initially bare Ir(111), after adsorbing 11.8 Cl per nm², removal of one surface atom as IrCl2(g), 0.76 nm² cell by rev-vdW-DF2//r²SCAN+rVV10 (remark: not checked against measurements; a rebuilt layer, which a real surface needn't reach; an upper bound) -> minimum removal energy over the sites sampled, any ligands coming from the surface 3.24 eV
4H-SiC in P63mc, F on C's site next to N on C's site, in its lowest form at each charge by DFT-HSE06 (remark: not checked against measurements) -> relaxation volume in charge state 0 5.3 Å³, strain derivative of the formation energy in charge state 0 under tensile biaxial strain in the (001) plane 65 meV/%, minimum ∂E_form/∂ε over orientations, uniaxial tension along [100] with lateral relaxation, charge state 0 -37 meV/%, rate of change of the formation energy with uniaxial-stress tensile strain along [100], q = 0, highest value over orientations 127 meV/%